Calculated properties

Formula; System; Method; Remark; Log10 of the forward rate constant in s⁻¹ (200 °C); Log10 of the forward rate constant in s⁻¹ (300 °C); Log10 of the forward rate constant in s⁻¹ (400 °C); Log10 of the reaction probability per collision from the gas (300 °C, if the layer doesn't block it)
reaction Rh(acac)(CO)2* → Rh(CO)2* + acac* on Rh(111) precovered with 3.8 NH per nm²; 1.57 nm² cell, acac: acetylacetonate; harmonic transition-state theory on RPBE//rev-vdW-DF2; may be too fast, as any rise to the separated fragments isn't counted; 4.2; 6.0; 7.2; -11.3